Simulation summary

Formula	Case	Method	Remark	log10 of net reaction events per site per second at 150 °C, disregarding competing reactions	log10 of net reaction events per site per second at 250 °C, disregarding competing reactions	log10 of net reaction events per site per second at 350 °C, disregarding competing reactions	log10 of net reaction events per site per second at 450 °C, disregarding competing reactions
amorphous Si3N4 with 4.3 NH2 and 4.3 NH per nm², carrying the product of Ru(chd)(CO)3 → Ru(chd)(CO)2* + CO	reaction Ru(chd)(CO)2* + H2 → Ru(chd)(CO)2(H2) (which leaves the surface), 1.16 nm² cell, gas at 10 Pa	transition-state theory on HSE06-D3(BJ)//r2SCAN+rVV10	not checked against measurements; its edge-sharing tetrahedra may be unusually reactive; one patch of a glass that a learned potential made; the slab has a lower form	-4.4	-2.8	-1.6	-0.8